Simulation summary

PdAuAg₄ (C2/m), (100) face, t_film = 4.3 Å / r2SCAN / electronic density of states near the Fermi level (within about 0.2 eV) 0.303 states/eV per atom
PdPtNi2Ge2 (P4mm), Au substituting for Pd, 1 in 4 / r2SCAN / lattice constant a 3.664 angstrom / c 6.128 angstrom / average distance from the dopant site to its 13 nearest neighbors 2.872 angstrom / relative change in volume per atom 1.331 %
BaRhPt₂Ga₄ (R3̄m), Pd on the Rh site (Pd_Rh), on 1 of 4 sublattice sites / r2SCAN / lattice constant a 4.278 angstrom / c 29.24 angstrom / average distance from the dopant site to its 8 nearest neighbors 2.662 angstrom / relative change in volume per atom 0.672 %
ordered AgSn₀.₅Ge₀.₅Te₂ (Fmm2), neutral interstitial H (Hᵢ), 32-atom supercell, referenced to the pure elements / r2SCAN / ΔEf 0.83 eV
SrMgPd₂ (R3̄m) / PET-MAD-S 1.6 (machine-learned potential) / C44 19.75 GPa / Poisson's ratio (Voigt–Reuss–Hill average) 0.280 / longitudinal sound velocity vl (polycrystalline) 3.754 km/s / transverse sound velocity vt of the polycrystalline aggregate 2.075 km/s / θD from elastic constants 242.0 K
Pb₃CdS₄ (Pm3̄m) / PBEsol / formation energy per atom -0.50 eV atom⁻¹
ZrNbMn2 (P4/mmm) / MACE-MPA-0 (machine-learned potential) / incompressibility 168 GPa
Cs2CeCl6 (P-3m1) / PBEsol / formation energy per atom -2.11 eV atom⁻¹; vs measured: Cs2CeCl6 (phase not stated): formation enthalpy = -1974.1 kJ/mol, or -2.2733 eV/atom (298 K)